First-principles data

GaZn2CoCa in #123; r2SCAN; density of states at the Fermi level 0.35 per eV per atom
Ba2GeTe2F2 in #115; r2SCAN+rVV10; abs(C_Q) for Ge 5.39 MHz; highest-frequency Ge NQR line 0.898 MHz; electric field gradient V_zz at Te -24.6 ×10²¹ V/m²; Te quadrupolar asymmetry parameter η_Q 0.32
Mo2VTa3 in #123; r2SCAN; unscreened plasma frequency 4.70 eV; RMS Fermi velocity 4.12 ×10⁵ m/s; product of resistivity and mean free path 10.4 ×10⁻¹⁶ Ω m²; ω_p,min 3.48 eV; Drude plasma energy (maximum over directions) 5.20 eV; best-axis ρλ 8.44 ×10⁻¹⁶ Ω m²
Bi2Ga2Sc5 in #64; r2SCAN; electric field gradient V_zz at Ga 5.05 ×10²¹ V/m²; Ga quadrupolar asymmetry parameter η_Q 0.13; abs(C_Q) for Ga 20.9 MHz; highest-frequency Ga NQR line 10.5 MHz; electric field gradient V_zz at Bi 5.25 ×10²¹ V/m²; Bi quadrupolar asymmetry parameter η_Q 0.71
CoK2RbO4 in #121; r2SCAN+U shifted to the HSE06 gap; calculated absorption onset relative to the band gap 0.02 eV; photon energy at which the direct absorption coefficient reaches 10 μm⁻¹ 2.47 eV; 589 nm absorption coefficient due to k-conserving transitions 0.00 per μm; ideal solar cell efficiency η (thickness L = 0.5 μm, direct absorption) 13.8 %
SnLa2CaC in #123; r2SCAN; D(E_F) with spin-orbit interaction 0.16 per eV per atom
InPt3Rh in #63; r2SCAN; partial DOS of Rh 4d states at E_F per eV and Rh atom 1.15; partial DOS of Pt 5d states at E_F per eV and Pt atom 0.65; partial DOS of In 5s states at E_F per eV and In atom 0.065; partial DOS of In 5p states at E_F per eV and In atom 0.11
BiLa5S4 in #139; r2SCAN+rVV10; 400–700 nm absorption cross section per volume of a sphere in water in the small-particle limit 23 μm²/μm³; 700–1350 nm absorption cross section per volume of a sphere in water in the small-particle limit 23 μm²/μm³
Ba3Mg4Ag2 in C2/m; r2SCAN; density of states at the Fermi level 0.91 per eV per atom
MgLaCsSe3 in #63; r2SCAN + spin-orbit coupling; spin-splitting energy ΔE (VB) 0.00 meV; valence-band spin-splitting strength α_v 0.00 eV Å; spin splitting Δ_CB 0.00 meV; linear spin-splitting coefficient of the conduction band 0.00 eV Å
Co5NiPt2 in Pbam; r2SCAN; D(E_F) with spin-orbit interaction 0.91 per eV per atom; E_coh with spin-orbit coupling 4.83 eV per atom
GdPSe3S in P-1; r2SCAN+rVV10 shifted to the HSE06 gap; n(589 nm) at 40° from c 2.59; refractive index at 589 nm in a direction 36° from the b axis 2.69; index of refraction at 589 nm along a principal axis tilted 12° from a 2.80